Calculated properties

- ordered Cd0.5Hg0.5S [P-4m2], -2.25% (001) biaxial strain, out-of-plane dimension fixed: PBEsol calculated energy band gap 0.23 eV
- Nb2V2CN3 [Cmmm]: PBEsol calculated energy band gap 0.00 eV
- InB3N4 [P-6m2]: r2SCAN+rVV10 calculated energy band gap 0.00 eV
- ordered PdNiSi0.5Ge1.5 [Pm], -2% (001) biaxial strain: PBEsol calculated energy band gap 0.00 eV
- MnFeCo2Pt2Ni2 [P4/mmm], +2.4% (001) biaxial strain: PBE calculated energy band gap 0.00 eV
- cubic perovskite SrCoO3 [Pm-3m], -2.4% biaxial strain in the (001) plane: HSE06 calculated energy band gap 0.00 eV
- NbSe2Br2 [C2/m]: GW (G₀W₀@PBE) calculated energy band gap 1.27 eV
- YSc2N3 [C2/m], +0.5% (001) biaxial strain: PBE0 calculated energy band gap 1.59 eV